## Ta2CrB6 [P6/mmm]
r2SCAN results
nearest-neighbour B–B distance: 1.77 Å
Cr–B nearest-neighbor distance: 2.33 Å
Ta–B nearest-neighbor distance: 2.41 Å

## C10H11N3O3 [Cc]
r2SCAN+rVV10 results
H–O nearest-neighbor distance: 0.99 Å
H–N nearest-neighbor distance: 1.02 Å
C–H nearest-neighbor distance: 1.08 Å
C–O nearest-neighbor distance: 1.24 Å
C–N nearest-neighbor distance: 1.29 Å
nearest-neighbour C–C distance: 1.38 Å

## Y6IrI10 [P-1]
r2SCAN+rVV10 results
Y–Ir nearest-neighbor distance: 2.64 Å
Y–I nearest-neighbor distance: 3.01 Å

## Cs2Mg3NpF12 [R-3m]
r2SCAN results
Mg–F nearest-neighbor distance: 1.94 Å
Np–F nearest-neighbor distance: 2.18 Å
Cs–F nearest-neighbor distance: 3.24 Å